DD-PBE0 on HSE06 geometries run on α-quartz SiO2 (P3221), Cd on Si's site, charge -1, spin 1/2, about C1 symmetry, nucleus: O with 2 Si at 1.60 to 1.62 Å, 2.55 Å from the atom with the most spin finished: ¹⁷O A_iso = -5.74 MHz, axial component of the ¹⁷O hyperfine tensor, (A∥ − A_iso)/2 = -8.04 MHz, ¹⁷O nuclear quadrupole coupling e²Qq/h = -5.46 MHz, Voronoi spin population of the atom = 0.039 electrons
r²SCAN run on zinc-blende GaAs (F-43m), Se on As's site next to a vacancy of As, net spin 1 μB at charge -1 and 0 μB at charge -2, in a metastable form at charge -1 (remark: one charge is never the lowest (negative U); the same atoms are lower as another defect; it has rearranged away from the named sites; such values missed their lab check) finished: lattice relaxation energy in charge state -1, starting from the relaxed structure of charge state -2 = 0.08 eV, SHR in charge state -1, from the geometry of charge state -2 = 4.9, ħω_eff, charge state q = -1, along the -1/-2 configuration coordinate = 14 meV, lattice relaxation energy in charge state -2, starting from the relaxed structure of charge state -1 = 0.10 eV, SHR in charge state -2, from the geometry of charge state -1 = 5.6, ħω_eff, charge state q = -2, along the -1/-2 configuration coordinate = 17 meV
HSE06 on r²SCAN geometries run on a-InGaO (In:Ga = 2:1), O atom (bonded to 3 In and 1 Ga; to 2 In and 1 Ga without the defect; 3.39 Å from the defect) at interstitial H (charge -1; as a hydroxyl; nearest metals Ga at 2.4 Å, In at 2.5 Å, In at 2.7 Å, In at 2.9 Å and In at 3.0 Å) (remark: such values missed their lab check; a learned potential made the glass; the structure isn't a minimum in HSE06; it may ionize in a larger cell; metals trap two of the electrons, and in HSE06 such forms are almost never as stable as charge +1) finished: oxygen-17 quadrupolar coupling C_Q = -4.53 MHz
optB86b-vdW run on bilayer MoSSe with the Se–Se interface (S–Mo–Se/Se–Mo–S) and AbA BcB stacking, under a normal load of 1 GPa, stacking sequence read from the bottom, uppercase = anion (remark: not checked against measurements) finished: dipole potential step (upper vacuum relative to lower vacuum) = -49.8 mV, in-plane rigid-layer mode frequency = 21.8 cm^-1, wavenumber of the rigid-layer breathing mode = 37.6 cm^-1, energy splitting of the two highest occupied bands at K = 60 meV, change in average atomic-site electrostatic potential from the bottom layer to the top layer = -45.9 mV
DD-RSH-CAM run on rhombohedral LaAlO3, Ni_i (remark: a lower state may be missing; this method missed its lab check on levels) finished: emission FWHM at room temperature for electron capture in charge state +2 = 0.87 eV
rev-vdW-DF2 run on the reaction Co(EtCp)2* → Co(EtCp)* + (EtCp)* on Si-terminated CoSi2(111) precovered with 5.4 Cl per nm², 1.49 nm² cell (remark: this method missed its lab check on clean surfaces' barriers; includes a transfer of charge that depends on the cell, and is probably overstated; the saddle has no imaginary mode on a rigid slab; DFT didn't follow the whole path; the saddle is mainly another motion than the bond's breaking) finished: reaction barrier measured from the adsorbed reactant = 2.51 eV
HSE06 on r²SCAN geometries run on a-In–Ga–Zn–O with cation ratio In:Ga:Zn = 1:2:1, O atom (bonded to 1 In and 2 Ga; 3.76 Å from the defect) at interstitial H (charge +1; as a hydroxyl; nearest metals Ga at 2.4 Å, Ga at 2.5 Å, Zn at 2.9 Å, In at 3.1 Å and Ga at 3.2 Å) (remark: such values missed their lab check; a learned potential made the glass) finished: oxygen-17 quadrupolar coupling C_Q = 5.71 MHz
HSE06 ΔSCF on r²SCAN+rVV10 geometries run on clean monoclinic ZrO2(-111) slab, surface Zr atom (bonded to 6 O, and to N of the adsorbate; 1.3 Å below the adsorbate-free surface's top heavy atom) beside intact adsorbed NMe3, adsorbate coverage of 0.75 per nm² (remark: its lab check passed, but had no case like this; its calibration, in a metal, may not carry over; less sure for a transition metal in a compound) finished: EB(Zr 3d5/2) (adsorbate-free surface E_vac = 0, calibrated to one experimental line) = 186.77 eV
transition-state theory on r²SCAN+rVV10 with PBEsol's prefactor run on one Ni adatom at the A step of Ti(0001), the step with a square microfacet (remark: this method missed its lab check on barriers) finished: k_edge per path for hopping along the step foot (T = 25 °C) = 26000 s⁻¹, k_edge per path for hopping along the step foot (T = 100 °C) = 1.1e+06 s⁻¹, k_edge per path for hopping along the step foot (T = 250 °C) = 8.4e+07 s⁻¹, k_edge per path for hopping along the step foot (T = 400 °C) = 9.1e+08 s⁻¹
PBEsol on r²SCAN+rVV10 geometries run on shorted capacitor of wurtzite Al0.67Sc0.33N (0001) on Pt(111) and under W-ended WN(0001), 8 cation planes thick, ordered alloy with zigzag chains of the rarer cation, fcc Pt and NiAs-type WN strained to fit the film, abrupt single-domain model, polarized away from the top interface (remark: not checked against measurements) finished: out-of-plane internal field E_int in the film (positive if parallel to the polarization) = 7.8 MV/cm
r²SCAN+rVV10 run on tetragonal (P42/nmc) Hf0.5Zr0.5O2 with La on 3.12% of the cation sites and P on 3.12% of the cation sites, stress-free, one quasi-random Hf15Zr15LaPO64 cell finished: effective coordination number of P = 4.0, mean bond length of phosphorus atoms = 1.562 angstrom, effective coordination number of O = 3.1, mean bond length of oxygen atoms = 2.106 angstrom
GGA-PBEsol run on Al/Cu(100) (single adatom, 3% biaxial compression) (remark: the same calculation in r2SCAN+rVV10 missed its lab check on metal adatoms) finished: adsorption energy referenced to the isolated gas-phase atom (negative if bound) = -3.731 eV
r²SCAN run on amorphous W64B20N16 with one added Nb atom, initially placed in the largest voids and relaxed, averaged over sites (remark: a learned potential made the glass) finished: net Bader charge on Nb in the relaxed resting position = 1.32 e, atomic volume of Nb at its relaxed site from Bader analysis = 12.5 Å³, μ(Nb) at the equilibrium site = 0 μ_B, minimum interatomic distance to Nb at its resting site = 2.12 angstrom
r²SCAN on r²SCAN+rVV10 geometries run on clean monoclinic HfO2(001) slab, Si atom (bonded to 4 C) of intact adsorbed SiMe4, adsorbate coverage of 0.95 per nm² (remark: the surface is metastable, as it has a lower form) finished: ground-state q_Bader(Si) = 2.78 e, Bader atomic charge q(Si) in the core-hole final state, hole charge counted = 1.83 e, Bader electron gain ΔN of the adsorbate in response to core ionization (overestimates the transferred charge) = 0.10
HSE06 run on quartz-type GeO2, Hf_Ge-V_O associate, charge +1, spin 1/2, about C1 symmetry, nucleus: O with 2 Ge at 1.74 to 1.75 Å, 3.36 Å from the atom with the most spin (remark: this charge is never the stable one) finished: oxygen-17 hyperfine interaction tensor eigenvalue closest to zero = -5.76 MHz, ¹⁷O HFC principal value Aii (second largest in magnitude) = -5.80 MHz, largest-magnitude principal value of the ¹⁷O hyperfine tensor = -8.18 MHz, A_iso^core(¹⁷O) = 0.36 MHz
r²SCAN with half a core hole run on a-In–Ga–Zn–O with cation ratio In:Ga:Zn = 4:1:1, O atom (neighbours Zn at 2.08 Å (which has 5 O), In at 2.10 Å (6 O), In at 2.14 Å (6 O), In at 2.30 Å (6 O)), quenched sample no. 5, free of defects, convolved with a 1 eV broadening function, energies calibrated on the observed peak of ZnO (remark: not checked against measurements; a learned potential made the glass) finished: X-ray absorption cross-section σ at O K-edge peak 1 of 2 = 1.09 Mb, O K-edge absorption cross section at the 2nd of 2 peaks = 0.88 Mb
r²SCAN run on ordered In0.25Al0.75As (P-43m), Re_Al, alloy with ordered site occupancies finished: nearest-neighbour Re–As distance, charge state -1 = 2.43 angstrom, distance of the Re atom from the lattice site, charge -1 = 0.06 angstrom
HSE06 run on substitutional fluorine impurity (F_O) in an amorphous oxide of Ga and Zn in the atomic ratio 2:1, O site, originally CN = 3 with r(O–Ga) = 1.83, 1.94 Å and r(O–Zn) = 2.09 Å (remark: a learned potential made the glass; not checked against measurements; one site in one model) finished: Fermi level, counted upwards from the conduction band minimum, at which the ion takes two electrons and parts into a neutral O vacancy and a distant ion (charge +1) = 0.11 eV
r²SCAN run on TiSi2 (Fddd), free-standing (010) slab, 1.24 nm thick,, 18-atomic-layer slab, a shortest and c longest, Si termination on both sides, each cut 0.72 Å above the next Ti plane, ordered Cl overlayer adsorbed on the top side at a coverage of 4.9 atoms nm⁻² finished: electronic density of states D(EF) per atom of the conducting material = 0.369 states/(eV atom)
RPBE run on C_Si at the coincidence-site-lattice interface between Si-terminated CoSi2(111) and N-terminated wurtzite AlN(000-1), 1 solute per 1.10 nm², 9:13 surface unit cell match, twist angle 13.9°, AlN strain 0.7% and 0.7% (remark: the same calculation in r2SCAN missed its lab check; an idealized interface, with no sites tried inside the AlN; may depend strongly on the coverage; the conductor would break within itself first) finished: Rice-Wang change in cleavage work per impurity atom (negative when embrittling), impurity left on the CoSi2 side of the cleaved interface = 0.21 eV
r²SCAN ΔSCF on r²SCAN+rVV10 geometries run on clean (110) surface of RuAl, C atom (bonded to 3 H and C; one of 4 alike) of intact adsorbed SiH3(NiPr2), adsorbate coverage of 1.00 per nm² (remark: not checked against measurements; at best metastable, as a reacted form is lower; the hole is probably overscreened in this small cell) finished: C 1s CLS (reference: C bonded to 3 H and C in SiH3(NiPr2) gas, adsorbate-free surface WF added) = -0.69 eV
harmonic transition-state theory on rev-vdW-DF2 run on the reaction CH2CHCHCH* → CHCHCHCH* + H* on Al-terminated Ni2Al3(10-11) (remark: this method missed its lab check on barriers) finished: log10 of the rate constant of the forward reaction in s⁻¹ at 200 °C = 0.1, log10 of the rate constant of the forward reaction in s⁻¹ at 300 °C = 2.5, log10 of the rate constant of the forward reaction in s⁻¹ at 400 °C = 4.2, lg(k_rev/s⁻¹) at 300 °C, site-normalised, unit coverages = 4.0
r²SCAN run on hexagonal La2O3 (P-3m1), Zr on La's site next to interstitial O, in its lowest form at each charge (remark: not checked against measurements) finished: relaxation volume in charge state +1 with the Fermi level at the valence band maximum = 3.7 Å³, charge-state +1 relaxation volume, Fermi level pinned to the conduction band edge = 4.0 Å³, sensitivity of the defect formation energy to biaxial tensile strain in the (001) plane, charge state +1, electron chemical potential at the VBM = 75 meV/%, strain derivative of the defect formation energy for uniaxial stress along [100] (tensile strain positive), charge state +1, EF at the VBM, minimum over defect orientations = -30 meV/%, formation energy change per unit tensile strain under [100] uniaxial stress, highest value over orientations, q = +1, EF at the valence band maximum = 69 meV/%
TASK run on a Si vacancy near the interface of nitrided SiO2 on the polar faces of 4H-SiC, 3.2 Å into the 4H-SiC from interface 1, the Si face, (0001), of 4H-SiC against nitrided SiO2, at a site bonded to 4 C (remark: one site in one model; a metastable level in HSE06; the defect moves or rebonds away from this site; a broken-symmetry spin state; the same calculation in HSE06 missed its lab check) finished: defect level (0/-1) above EV of 4H-SiC = 1.09 eV